First-principles data

With hybrid DFT (HSE06), we obtain for Sc$_{4}$STe$_{5}$ in P$\bar{1}$, #2 an electronic DOS in a window of about ±0.4 eV centered on the Fermi energy of 0.120 states/eV per atom.
Calculations on Se substituting for V in tetragonal LaVO4 in I41/amd (1 in 8) with vdW-DF-cx (remark: doubtful: it includes the strain energy of another functional's geometry) yield a substitution energy of 8.08 eV.